Calculations on O-vacancy defect in a-InGaZnO<sub>4</sub> cooled at 270 K ps⁻¹ (sample #4, 168 atoms) with HSE06 + transition-state theory with r2SCAN prefactors (remark: a learned potential made the glass; not checked against measurements; corrected for the glass's own relaxation) yield an activation energy for defect diffusion (charge +2, 100–400 °C) of 1.80 eV and a log10 D<sub>0</sub> (cm²/s), q = +2, 100–400 °C of -1.5.

Calculations on H interstitial in an amorphous In-Zn mixed oxide (In:Zn = 5:1 by moles of metal) (sample #2, 174 atoms) with HISS + transition-state theory with r2SCAN prefactors (remark: a learned potential made the glass; the activation energy is too high, to judge by measurements) yield an activation energy for defect diffusion (charge +1, 100–400 °C) of 1.16 eV and a log10 D<sub>0</sub> (cm²/s), q = +1, 100–400 °C of -1.3.

Calculations on interstitial H in amorphous In2O3 (180-atom sample no. 4) with r2SCAN + transition-state theory (remark: a learned potential made the glass; the activation energy is too high, to judge by measurements) yield an activation energy for defect diffusion (charge +1, 100–400 °C) of 1.28 eV and a log10 D<sub>0</sub> (cm²/s), q = +1, 100–400 °C of -1.1.

Calculations on O vacancy in amorphous In–Ga–Zn–O with a cation ratio In:Ga:Zn of 2:3:1 (sample #1, 174 atoms) with r2SCAN + transition-state theory (remark: a learned potential made the glass; not checked against measurements) yield an activation energy for defect diffusion (charge +2, 100–400 °C) of 1.69 eV and a log10 D<sub>0</sub> (cm²/s), q = +2, 100–400 °C of -0.8.

Calculations on oxygen vacancy in amorphous Ga–Zn–O (Ga:Zn = 1:5) (sample #4, 150 atoms) with HSE06 (relaxed in HSE06) + transition-state theory with r2SCAN prefactors (remark: a learned potential made the glass; not checked against measurements) yield an activation energy for defect diffusion (charge +2, 100–400 °C) of 1.44 eV and a log10 D<sub>0</sub> (cm²/s), q = +2, 100–400 °C of -0.8.

Calculations on O vacancy in amorphous In–Ga–Zn–O with a cation ratio In:Ga:Zn of 2:1:2 (averaged over samples) with r2SCAN + transition-state theory (remark: a learned potential made the glass; not checked against measurements) yield an activation energy for defect diffusion (charge +2, 100–400 °C) of 1.38 eV.

Calculations on an O vacancy in amorphous Ga-Zn oxide (Ga:Zn = 5:1) (174-atom sample no. 1) with DD-PBE0 + transition-state theory with r2SCAN prefactors (remark: a learned potential made the glass; not checked against measurements; corrected for the glass's own relaxation; a lower path may be missing) yield an activation energy for defect diffusion (charge +2, 100–400 °C) of 1.97 eV and a log10 D<sub>0</sub> (cm²/s), q = +2, 100–400 °C of -1.9.

With DD-PBE0 + transition-state theory with r2SCAN prefactors, we obtain for O vacancy in amorphous In–Ga–Zn–O with a cation ratio In:Ga:Zn of 1:3:2 (sample #3, 168 atoms) (remark: a learned potential made the glass; not checked against measurements; the highest saddle's energy is only estimated) an activation energy for defect diffusion (charge +2, 100–400 °C) of 1.28 eV and a log10 D<sub>0</sub> (cm²/s), q = +2, 100–400 °C of -1.5.

With HSE06 + transition-state theory with r2SCAN prefactors, we obtain for O vacancy in amorphous In–Ga–Zn–O with a cation ratio In:Ga:Zn of 5:1:6 (averaged over samples) (remark: a learned potential made the glass; not checked against measurements) an activation energy for defect diffusion (charge +2, 100–400 °C) of 1.24 eV.